Hf substituting for one Rh atom in the first layer of the Rh(111) surface by BEEF-vdW on rescaled rev-vdW-DF2 geometries (remark: the same calculation in rev-vdW-DF2 missed its lab check on pure metals) => formation energy of substitutional Hf on the Rh site (referenced to the elemental solids) -2.47 eV, energy change on moving the impurity to this site from an equivalent site 4.3 Å below the surface -0.01 eV
O in place of one Si atom 0.3 Å below the Ni/Si-terminated NiSi(111) surface, axes b < a < c, O relaxes off the site by BEEF-vdW on rescaled rev-vdW-DF2 geometries (remark: the same calculation in rev-vdW-DF2 missed its lab check on pure metals) => reaction energy for substituting O for Si, consuming H2O(g) and releasing H2(g) and Si(s) 0.14 eV
substitutional Cu at the Mo site 1.2 Å below the Si-terminated (10-11) surface of hexagonal MoSi2 by RPBE on rescaled rev-vdW-DF2 geometries (remark: the same calculation in rev-vdW-DF2 missed its lab check on pure metals) => formation energy of substitutional Cu on the Mo site (referenced to the elemental solids) 1.93 eV, energy change on moving the impurity to this site from an equivalent site 4.6 Å below the surface -0.77 eV
substitutional As at a site 0.7 Å below the Ru(10-10) surface, As moves off-site on relaxation by BEEF-vdW on rescaled rev-vdW-DF2 geometries (remark: the same calculation in rev-vdW-DF2 missed its lab check on pure metals) => ΔE for host + AsH3(g) → host with As in place of one Ru + 3/2 H2(g) + Ru(s) -1.92 eV, energy change on moving the impurity to this site from an equivalent site 4.6 Å below the surface -2.04 eV
Cl in place of one Si atom in the top plane of the Si-terminated C49-TiSi2(021) surface, axes a < c < b, Cl relaxes off the site by BEEF-vdW on rescaled rev-vdW-DF2 geometries (remark: the same calculation in rev-vdW-DF2 missed its lab check on pure metals; the real surface would probably be partly covered by its own adatoms) => substitution energy of Cl for Si (Cl referenced to gas-phase HCl minus ½ H2, Si to solid Si) -1.40 eV, energy change on moving the impurity to this site from an equivalent site 5.4 Å below the surface -4.35 eV
substitutional S at a site 3.0 Å below the Mo(100) surface by rev-vdW-DF2 (remark: this method missed its lab check on pure metals) => reaction energy for substituting S for Mo, consuming H2S(g) and releasing H2(g) and Mo(s) 0.70 eV, energy change on moving the impurity to this site from an equivalent site 4.6 Å below the surface -0.78 eV
C in place of one Ir atom 1.8 Å below the Ir(100) surface, C relaxes off the site by r²SCAN+rVV10 on rescaled rev-vdW-DF2 geometries (remark: the same calculation in rev-vdW-DF2 missed its lab check on pure metals; the real surface reconstructs, unlike this one) => E_sub (C from CH4(g) − 2 H2(g), Ir to Ir(s)) 1.94 eV, energy change on moving the impurity to this site from an equivalent site 3.8 Å below the surface -2.68 eV